Computed values

hexagonal MgTaAs$_{2}$ (magnesium tantalum arsenide) (P6$_{3}$/mmc, no. 194), (11-28) slab by r2SCAN → surface energy per unit area 1.0 J/m^2
TlFe(CO3)(TeO3) (P1), (10-1) surface by r2SCAN+U+rVV10 (remark: may be polar) → surface energy per unit area 0.5 J/m^2
trigonal Cu$_{2}$SiSe$_{3}$(01-11) surface (P3$_{1}$, no. 144) by r2SCAN (remark: may be polar) → surface energy per unit area 0.4 J/m^2
orthorhombic La$_{3}$InSe$_{6}$ (lanthanum indium selenide) (Cmc2$_{1}$, no. 36), (1 1 0) slab by r2SCAN+rVV10 → surface energy per unit area 0.6 J/m^2